Calculated properties

Ru (space group P6_3/mmc), Zn on Ru's site at the coherent twin boundary on (10-12) by RPBE on r2SCAN geometries (remark: not checked against measurements; the reference site may not be converged) => ΔE_seg (smaller-volume site in the fault plane, negative = segregation favored) -0.376 eV
SiC (space group P6_3mc), interstitial Na at the single Shockley stacking fault (4,2) on (0001), 6H polytype, Zhdanov stacking sequence running towards the silicon face, in the +1 charge state by PBEsol on r2SCAN geometries (remark: not checked against measurements) => ΔE_seg (most stable site in or adjacent to the polar fault vs. the side where the guest is lower in energy, < 0 if bound) 0.043 eV
AlN (space group P63mc), C on Al's site at the I2 stacking fault on (0001), charge +1 by r2SCAN meta-GGA (remark: not checked against measurements) => dopant segregation energy at the site closest to the fault plane, taken from the side of the polar fault with the lower dopant energy, negative values meaning segregation is favored 0.407 eV, dopant segregation energy at the most favorable site near the fault, taken from the side of the polar fault with the lower dopant energy, negative values meaning segregation is favored 0.013 eV
Al (space group Fm-3m), Bi on Al's site at the top of the slip by 1/6[11-2] on (111) by r2SCAN meta-GGA (remark: not checked against measurements) => segregation energy at the site closest to the fault plane (negative = bound) -0.263 eV, change in fault energy per 1% of sites, estimated for a dilute random solid solution -15.3 mJ/m²
TiN (space group Fm-3m), Ga on Ti's site at the top of the slip by 1/2[1-10] on (110) by PBEsol on r2SCAN geometries (remark: not checked against measurements; the reference site may not be converged) => segregation energy at the site closest to the fault plane (negative = bound) -0.351 eV
Ge (space group Fd-3m), Si on Ge's site at the coherent twin boundary on (111), net charge 0 e by PBEsol on rescaled r2SCAN geometries (VASP) (remark: not checked against measurements) => segregation energy at the site closest to the fault plane (negative = bound) 0.009 eV, segregation energy at the lowest-energy site near the fault (negative = bound) -0.007 eV
Ga in place of one Mo atom 3.0 Å below the Mo(100) surface by RPBE on rescaled rev-vdW-DF2 geometries (remark: the same calculation in rev-vdW-DF2 missed its lab check on pure metals; reference state: run without spin, though it may be magnetic) => ΔE_seg (this site minus the equivalent site at 4.6 Å depth) -0.47 eV
one I atom replacing one Al atom 2.9 Å under the Al-terminated (100) face of NiAl by r2SCAN+rVV10 on rescaled rev-vdW-DF2 geometries (remark: the same calculation in rev-vdW-DF2 missed its lab check on pure metals) => ΔE_seg (this site minus the equivalent site at 5.7 Å depth) -0.27 eV
GaN (space group P6_3mc), Te on N's site at the I2 stacking fault on (0001), net charge +1 e by HSE06 on r2SCAN geometries (remark: not checked against measurements) => dopant segregation energy at the site closest to the fault plane, taken from the side of the polar fault with the lower dopant energy, negative values meaning segregation is favored -0.060 eV, dopant segregation energy at the most favorable site near the fault, taken from the side of the polar fault with the lower dopant energy, negative values meaning segregation is favored -0.060 eV
ZnSe (space group F-43m), Be on Zn's site at the intrinsic stacking fault on (111), net charge 0 e by PBEsol on r2SCAN geometries (remark: not checked against measurements) => segregation energy at the site closest to the fault plane (negative = bound) 0.013 eV, segregation energy at the lowest-energy site near the fault (negative = bound) -0.003 eV
Al3Sc (space group Pm-3m), Al on Sc's site at the superlattice intrinsic stacking fault on (111), with a shift of 1/3[-1-12] by r2SCAN meta-GGA (remark: not checked against measurements) => segregation energy at the site closest to the fault plane (negative = bound) -0.398 eV, change in fault energy per 1% of sites, estimated for a dilute random solid solution -7.2 mJ/m²
GaAs (space group F-43m), B on Ga's site at the extrinsic stacking fault on (111), charge 0 by HSE06 on r2SCAN geometries (VASP) (remark: not checked against measurements) => segregation energy at the site closest to the fault plane (negative = bound) -0.002 eV, segregation energy at the lowest-energy site near the fault (negative = bound) -0.008 eV
Ir (space group Fm-3m), Sb on Ir's site at the coherent twin boundary on (111) by PBEsol on r2SCAN geometries (remark: not checked against measurements) => segregation energy at the site closest to the fault plane (negative = bound) -0.081 eV, segregation energy at the lowest-energy site near the fault (negative = bound) -0.097 eV
Au (space group Fm-3m), Pt on Au's site at the intrinsic stacking fault on (111) by RPBE on rescaled r2SCAN geometries (VASP) (remark: not checked against measurements) => segregation energy at the site closest to the fault plane (negative = bound) 0.050 eV, segregation energy at the lowest-energy site near the fault (negative = bound) 0.003 eV
BAs (space group F-43m), Ge on B's site at the coherent twin boundary on (111), ortho-twin, in the +1 charge state by HSE06 on r2SCAN geometries (VASP) (remark: not checked against measurements; uncertain by about 0.005 eV from the potential step across the fault) => dopant segregation energy at the site closest to the fault plane, taken from the side of the polar fault with the lower dopant energy, negative values meaning segregation is favored -0.077 eV
GaSb (space group F-43m), Ge on Sb's site at the intrinsic stacking fault on (111), net charge -1 e by HSE06 on r2SCAN geometries (remark: not checked against measurements) => dopant segregation energy at the site closest to the fault plane, taken from the side of the polar fault with the lower dopant energy, negative values meaning segregation is favored 0.054 eV, dopant segregation energy at the most favorable site near the fault, taken from the side of the polar fault with the lower dopant energy, negative values meaning segregation is favored 0.030 eV
InAs (space group F-43m), Zr on In's site at the antiphase boundary on (110), after sliding sideways from the ideal structure, charge +1 by HSE06 on r2SCAN geometries (remark: not checked against measurements; the reference site may not be converged) => segregation energy at the site closest to the fault plane (negative = bound) 0.800 eV, segregation energy at the lowest-energy site near the fault (negative = bound) 0.014 eV
Pt (space group Fm-3m), Sc on Pt's site at the coherent twin boundary on (111) by r2SCAN meta-GGA (remark: not checked against measurements) => segregation energy at the site closest to the fault plane (negative = bound) -0.004 eV, segregation energy at the lowest-energy site near the fault (negative = bound) -0.084 eV
ZnO (space group P6_3mc), Mg on Zn's site at the inversion domain boundary of the type IDB* on (10-10), net charge 0 e by r2SCAN meta-GGA (remark: not checked against measurements) => segregation energy at the site closest to the fault plane (negative = bound) -0.005 eV, segregation energy at the lowest-energy site near the fault (negative = bound) -0.017 eV
Mo_Si in CoSi(100) (Co/Si-terminated, site depth 0.6 Å) by rev-vdW-DF2 (remark: this method missed its lab check on pure metals) => ΔE_seg (this site minus the equivalent site at 4.4 Å depth) -0.44 eV
ZnTe (space group F-43m), Mg on Zn's site at the intrinsic stacking fault on (111), net charge 0 e by PBEsol on r2SCAN geometries (remark: not checked against measurements) => segregation energy at the site closest to the fault plane (negative = bound) -0.029 eV
Cu (space group Fm-3m), Pt on Cu's site at the top of the slip by 1/2[1-10] on (110) by PBEsol on r2SCAN geometries (remark: not checked against measurements) => segregation energy at the site closest to the fault plane (negative = bound) 0.176 eV, segregation energy at the lowest-energy site near the fault (negative = bound) 0.003 eV